Calculated properties

formula	system	theory	remark	ΔE$_{sub}$ of Ag relative to the most stable Ag state there [eV]	energy of substitutional Ag paired with an Cu-site vacancy, relative to the lowest-energy Ag state there [eV]	interstitial or interstitialcy Ag defect energy, with the most stable Ag state there as zero [eV]
Ag diffusion along the coincidence interface of Cu(111) with O-terminated α-quartz SiO2(0001)	matched at 4:1 surface cells, rotated by 0°, SiO2 strained by 2.8% and 2.8%	r²SCAN	this method missed its lab check; an idealized interface	0.05	0.00	0.44